Simulation summary

We ran transition-state theory on r2SCAN+rVV10 on tetrakis(dimethylamido)hafnium adsorbed on a full inhibitor layer of benzotriazole (bound by benzotriazole + OH* → C6H4N3* + H2O; 2.1 per nm²), less one molecule per cell, on amorphous SiO2 with 4.1 OH/nm² (A = 1.45 nm², P = 10 Pa) (remark: not checked against measurements; one patch of a glass that a learned potential made; the reference layer relaxed to a lower form; the slab has a lower form; with estimated vibrations) and found that its log10 of the equilibrium site occupancy (fraction of sites) by the intact molecule at 250 °C, neglecting reactions is -8.1.
We ran transition-state theory on optB88-vdW//r2SCAN+rVV10 on (1-ethyl-1,4-cyclohexadiene)(ethylbenzene)ruthenium adsorbed on clean Ru(0001) surface (A = 1.01 nm², P = 10 Pa) (remark: not checked against measurements; crowded by its periodic images; the adsorbed molecule has a nearly broken bond) and found that its log10 of the equilibrium site occupancy (fraction of sites) by the intact molecule at 250 °C, neglecting reactions is 0.0.
When (dimethylamino)trimethylsilane adsorbed on β-Si3N4(0001) covered with Cl (6.0 nm⁻²) and NH (6.0 nm⁻²) (A = 1.50 nm², P = 10 Pa) is calculated with transition-state theory on r2SCAN+rVV10 (remark: not checked against measurements), the log10 of the equilibrium site occupancy (fraction of sites) by the intact molecule at 250 °C, neglecting reactions is -9.1.
We ran transition-state theory on ωB97M-V//r2SCAN+rVV10 on methoxo(methyl)bis(methylcyclopentadienyl)hafnium adsorbed on bare noncrystalline Al2O3 (A = 1.11 nm², P = 10 Pa) (remark: not checked against measurements; one patch of a glass that a learned potential made; the adsorbed molecule has a nearly broken bond) and found that its log10 of the equilibrium site occupancy (fraction of sites) by the intact molecule at 250 °C, neglecting reactions is 0.0.